Simulation summary

formula  space group  method  remark  formation enthalpy [eV/atom]
HfTiGeSi3  C2  SevenNet-l3i5 (machine-learned potential)  -  -0.50
tetragonal HfSnS4  P-421m  TPSS  doubtful: it includes the strain energy of another functional's geometry  -0.84